Calculated properties

We ran DFT-r2SCAN on W2Si3Ge (Amm2) and found that its distance from Si to its farthest first-shell neighbor is 2.697 angstrom.

We ran DFT-r2SCAN on ordered Zr0.25Ti0.75Si2 (#38) (-1.5% uniaxial strain along [100]) and found that its distance from Si to its farthest first-shell neighbor is 3.151 angstrom and its average strain perpendicular to the loading direction is 0.399 %.